{"formula": "AlIn3Ga2As6", "sg": "P1", "xc": "LAK", "harmonic mean of the directional hole effective masses [m_0]": 0.162}
{"formula": "ScAlSi2O7", "sg": "C2", "xc": "PBE", "remark": "doubtful", "harmonic mean of the directional hole effective masses [m_0]": 2.750}
{"formula": "ordered Mg0.5Zn0.5Cl2", "sg": "C2/m", "xc": "WC", "remark": "doubtful", "harmonic mean of the directional hole effective masses [m_0]": 1.335}
{"formula": "WMoO6", "sg": "Pmn21", "case": "sheet, 2 layers", "xc": "r²SCAN+rVV10", "harmonic mean of the directional hole effective masses [m_0]": 1.152}
{"formula": "HfPbSi4N8", "sg": "P1", "xc": "r2SCAN", "harmonic mean of the directional hole effective masses [m_0]": 1.213}
{"formula": "SnGeSi2O8", "sg": "P1", "xc": "PBE", "remark": "doubtful", "harmonic mean of the directional hole effective masses [m_0]": 3.581}
{"formula": "Ba4Hf2Zr2S11O", "sg": "I4/mmm", "xc": "LDA", "remark": "doubtful", "harmonic mean of the directional hole effective masses [m_0]": 0.581}
{"formula": "GaAlB4As6", "sg": "Cm", "xc": "PBE", "harmonic mean of the directional hole effective masses [m_0]": 0.248, "formation energy referenced to the Cm phases of GaAl5As6 and GaB5As6 [meV atom⁻¹]": 59.76}
{"formula": "La3NbO7", "sg": "Cmcm", "xc": "PBEsol", "harmonic mean of the directional hole effective masses [m_0]": 2.102}
{"formula": "CsSrI3", "sg": "P1", "xc": "PBEsol", "remark": "doubtful", "harmonic mean of the directional hole effective masses [m_0]": 1.520}
{"formula": "orthorhombic GeS", "sg": "Pnma", "case": "sheet, 1 layer", "xc": "optB88-vdW", "remark": "doubtful", "harmonic mean of the directional hole effective masses [m_0]": 0.815}
{"formula": "SnPtS4 (tin platinum sulfide)", "sg": "P2/m", "case": "sheet, 3-layer", "xc": "r²SCAN+rVV10+SOC", "harmonic mean of the directional hole effective masses [m_0]": 0.944}
{"formula": "In3GaScAlN6", "sg": "Cm", "xc": "PBEsol", "remark": "doubtful", "harmonic mean of the directional hole effective masses [m_0]": 0.493}
{"formula": "Na2Bi2Se3S", "sg": "Imm2", "xc": "LDA", "remark": "doubtful: the k-points may have missed a band edge, or a crossing of bands", "harmonic mean of the directional hole effective masses [m_0]": 0.113}
{"formula": "MgZnHg2Te4 (magnesium zinc mercury telluride)", "sg": "I-4", "xc": "PBE", "harmonic mean of the directional hole effective masses [m_0]": 0.132}
{"formula": "Cd2GeSiO6", "sg": "R3", "xc": "PBEsol", "remark": "doubtful", "harmonic mean of the directional hole effective masses [m_0]": 2.201}
{"formula": "PbSb2O3S3", "sg": "Cm", "xc": "r2SCAN", "harmonic mean of the directional hole effective masses [m_0]": 1.252}
{"formula": "Al3Ga3As4Sb2", "sg": "Cm", "xc": "PBE", "harmonic mean of the directional hole effective masses [m_0]": 0.107, "formation energy referenced to the Imm2 phases of Ga3As2Sb and Al3As2Sb [meV atom⁻¹]": 2.880}
{"formula": "SnGe2SiO8", "sg": "Imm2", "xc": "PBEsol", "harmonic mean of the directional hole effective masses [m_0]": 1.311, "arithmetic mean of the Voigt and Reuss shear moduli [GPa]": 123.0, "Young's modulus (Voigt–Reuss–Hill average) [GPa]": 313.0, "Poisson's ratio (Voigt–Reuss–Hill average)": 0.273, "polycrystalline longitudinal sound velocity [km/s]": 8.111, "transverse wave speed cT in a polycrystalline solid [km/s]": 4.533}
{"formula": "Li4Mg4AsP3", "sg": "P-43m", "xc": "PBEsol", "harmonic mean of the directional hole effective masses [m_0]": 0.350, "arithmetic mean of the Voigt and Reuss shear moduli [GPa]": 41.78, "Young's modulus (Voigt–Reuss–Hill average) [GPa]": 99.75, "ω_max(Γ) of the simulation cell [cm^-1]": 433.6, "formation energy referenced to the F-43m phases of LiMgP and LiMgAs [meV atom⁻¹]": 2.567, "Poisson's ratio (Voigt–Reuss–Hill average)": 0.194}
{"formula": "Mg3ZnHg2O6 (magnesium zinc mercury oxide)", "sg": "C2", "xc": "PBEsol", "harmonic mean of the directional hole effective masses [m_0]": 0.344, "arithmetic mean of the Voigt and Reuss shear moduli [GPa]": 26.31, "Young's modulus (Voigt–Reuss–Hill average) [GPa]": 73.23, "ω_max(Γ) of the simulation cell [cm^-1]": 541.8, "formation energy referenced to the P-4m2 phases of MgZnO2 and MgHgO2 [meV atom⁻¹]": 5.390}
{"formula": "ScGa2In3N6 (scandium gallium indium nitride)", "sg": "C2/m", "xc": "PBEsol", "harmonic mean of the directional hole effective masses [m_0]": 0.601, "arithmetic mean of the Voigt and Reuss shear moduli [GPa]": 104.2, "Young's modulus (Voigt–Reuss–Hill average) [GPa]": 265.4, "ω_max(Γ) of the simulation cell [cm^-1]": 593.4, "formation energy referenced to the R-3m phases of ScInN2 and GaInN2 [meV atom⁻¹]": 9.388, "Poisson's ratio (Voigt–Reuss–Hill average)": 0.274}
{"formula": "CaMg5W2O12 (calcium magnesium tungsten oxide)", "sg": "P-1", "xc": "r2SCAN", "harmonic mean of the directional hole effective masses [m_0]": 2.586, "formation energy referenced to the P21/c phases of Ca3WO6 and Mg3WO6 [meV atom⁻¹]": 38.65}
{"formula": "InAlO3 (indium aluminum oxide)", "sg": "R3c", "xc": "LDA", "harmonic mean of the directional hole effective masses [m_0]": 2.681}